Compound; Symmetry; Case; Method; Result
Cr2S3; R-3c; transition: Curie; r²SCAN disordered spins, mean field; MFA Curie temperature from disordered spin configurations 320 K
BeTh3O7; C2221; -; DFT-r2SCAN; theoretical band gap 4.29 eV
RbRh2NbO6; P6322; -; r²SCAN+rVV10; formation energy from the elements -1.75 eV/atom
PaMg2; R-3m; -; DFT-r2SCAN; cell volume per atom 24.4 Å^3/atom